DFT results

optB86b-vdW gives Cd substituting for Ag in AgAlO2 [Pna21] (1 in 8) (remark: doubtful: it includes the strain energy of another functional's geometry) a substitution energy of -0.8 eV.

PBEsol predicts that Lu_Hf (next to 4 S, 1 Se and 1 Te) in Hf5S6Se2Te2 [Cm] (1 in 10) (remark: doubtful: it includes the strain energy of another functional's geometry) has a substitution energy of -0.6 eV.